Calculated properties

cubic Y2O3, O vacancy defect complexed with a substitutional Al impurity at the Y site, charge +2, on the Y site with 6 O at 2.25 to 2.33 Å, atom: Y with 5 O at 2.15 to 2.30 Å, 2.4 Å from the defect
functional: r²SCAN
ground-state partial charge on yttrium from Bader analysis: 2.17 e
Y Bader charge variation ΔQ with respect to the perfect lattice: -0.03 e

Si (Fd-3m) with Mg on 3.12% of the Si sites (1.5×10²¹ cm⁻³), periodic array of neutral dopants, at the undoped r2SCAN lattice, no spin-orbit coupling
functional: LAK on r2SCAN geometries
remark: not checked against measurements; its carriers are neither clearly free nor bound
CBM shift upon doping, with host-core alignment: 0.159 eV
unfolded spectral weight of the conduction band minimum: 93 %
CBM weight on Mg: 1.1 %
conduction band edge spin splitting (minority minus majority): 0.008 eV